{"formula": "self-trapped holes (a peroxide at charge +2) in amorphous InGaZnO4 of low density (5.53 g/cm³)", "xc": "HSE06 hybrid DFT", "remark": "a learned potential made the glass; not checked against measurements, and a related check on crystals missed", "standard deviation over sites at the top of the valence band of the transition level (+2/0) [eV]": 0.23, "standard deviation over sites at the top of the valence band of the transition level above valence band (+2/0) [eV]": 0.22}